DFT results

When Na on Si's site in Si2ON2 (space group Cmc21) is calculated with r2SCAN (remark: this charge state isn't settled), the distance between Na and its nearest neighbor O in the -1 charge state is 2.14 Å and the off-center displacement of Na (charge state -1) is 2.26 Å.